Calculated properties

Crystal & Space group & System & Theory & Remark & Result & experiment \\
\hline
Ga$_2$Zr$_4$CN & P$\bar{3}$m1 & - & r2SCAN & - & volume 16.6 Å³ per atom & - \\
Pb6CdTe7 & I4/mmm & - & HSE06 & - & formation energy -0.45 eV per atom & - \\
Sb2Al3N5 & I-4m2 & at 3 GPa & LDA & - & density of states within about 0.2 eV of the Fermi level 0.187 states/eV per atom & - \\
Rb2MnI4 & I4/mmm & -1.5% biaxial strain in the (001) plane & PBEsol & - & volume 40.1 Å³ per atom & - \\
FrRb2I2Br & Cm & - & r2SCAN+SOC & - & computed band gap 3.93 eV & - \\
La$_6$P$_4$TeSe & C2/m & - & HSE06 & - & density of states within about 0.4 eV of the Fermi level 0.277 states/eV per atom; shear modulus (Hill average) 45.13 GPa; Young's modulus (Hill average) 112.5 GPa; highest zone-centre vibration of the computed cell 265.6 cm⁻¹; energy of mixing from La3P2Te and La3P2Se in the Immm structure 2.215 meV/atom; Poisson's ratio (Hill average) 0.246 & - \\
Ag$_3$PoF & Pm$\bar{3}$m & - & LAK & - & density of states within about 0.4 eV of the Fermi level 0.128 states/eV per atom & - \\
InB$_4$As$_2$P$_3$ & R3m & - & r2SCAN & - & formation energy -0.07 eV per atom & - \\
L12 Pt$_3$Hf & Pm$\bar{3}$m & - & RPA@r2SCAN & - & formation energy -1.13 eV per atom & Pt3Hf (P63/mmc): formation enthalpy -513 kJ/mol, or -1.33 eV/atom (298 K) \\
ordered SrS$_{0.5}$Se$_{0.5}$ & P4/mmm & - & OFR2 & - & volume 28.4 Å³ per atom & - \\
Hg$_2$Cd$_2$SeS$_2$Te & Pm & +1% uniaxial strain along [010] & Stillinger-Weber (force field) & - & energy relative to the unstrained cell 0.541 meV/atom; uniaxial stress, positive in tension 0.591 GPa & - \\
HgPb$_3$Te$_4$ & Cmmm & - & PET-MAD-S 1.6 (machine-learned potential) & - & volume 33.6 Å³ per atom & - \\
Sn$_2$TiSe$_6$ & C2/m & - & rVV10 & - & density of states within about 0.2 eV of the Fermi level 0.357 states/eV per atom; shear modulus (Hill average) 15.69 GPa; Young's modulus (Hill average) 41.19 GPa; Poisson's ratio (Hill average) 0.313 & - \\
ordered Sc$_{0.875}$Ga$_{0.125}$N & P4/mmm & - & r2SCAN & - & computed smallest direct gap 0.423 eV & - \\
Ag$_3$SO$_4$F & P$\bar{4}$3m & - & HSE06 & - & lowest optical phonon at the zone centre (negative if imaginary) 42.63 cm⁻¹ & - \\
Y4Ti4Ga3Ge & I4mm & - & PBEsol & - & volume 20.8 Å³ per atom & - \\
Al$_2$Ru & Fddd & -1% biaxial strain in the (001) plane & PET-MAD-S 1.6 (machine-learned potential) & - & energy relative to the unstrained cell 2.902 meV/atom; mean in-plane stress, positive in tension -3.485 GPa & - \\
Mg$_4$SrSO$_4$ & C2/m & - & PBEsol & - & volume 12.9 Å³ per atom & - \\
RhNiCa$_2$ & Immm & - & LDA & - & density of states within about 0.4 eV of the Fermi level 0.467 states/eV per atom & - \\
Hf2Nb2Cu & I4/mmm & - & HSE06 & - & formation energy -0.03 eV per atom & - \\
Sn$_2$Ge$_2$Te$_5$Se$_3$ & P1 & - & r2SCAN & doubtful: it relaxed to a cell whose proportions differ from the given one's by over 8% & electron effective mass 0.14 electron masses & - \\
SnZnCu$_2$Se$_2$S$_2$ & Cmm2 & - & MACE-MPA-0 (machine-learned potential) & - & bulk modulus 59 GPa & - \\
PdFe$_4$Zr & F$\bar{4}$3m & - & PBEsol & - & volume 13.0 Å³ per atom & - \\
AuKBaF$_6$ & C2 & - & PBEsol & doubtful: it relaxed to a cell whose proportions differ from the given one's by over 8% & formation energy -2.33 eV per atom & - \\
TaScN$_2$O & Ima2 & - & MACE-MPA-0 (machine-learned potential) & doubtful & volume 11.9 Å³ per atom & - \\
LaYPd2Ga2 & P-3m1 & on the lattice of LaScPd2Ga2 & LDA & - & computed band gap 0.00 eV & - \\
Ga$_2$Cu$_2$Se$_3$Te & C2 & - & HSE06 & - & computed band gap 1.32 eV & - \\
Ta$_3$HfCN$_3$ & P3m1 & - & SevenNet-l3i5 (machine-learned potential) & - & volume 11.2 Å³ per atom & - \\
half-Heusler RuTaSb & - & - & PBEsol & - & volume 19.1 Å³ per atom & - \\
Ca$_2$SrSiCl$_2$ & Immm & on the lattice of SrPb2SiCl2 & r2SCAN+rVV10 & - & lowest optical phonon at the zone centre (negative if imaginary) -42.74 cm⁻¹ & - \\
ordered Al$_{0.5}$In$_{1.5}$O$_3$ & R3 & - & HSE06 & - & computed band gap 3.40 eV & - \\
AlZnPt$_2$ & P4/mmm & - & AM05 & - & volume 14.0 Å³ per atom & - \\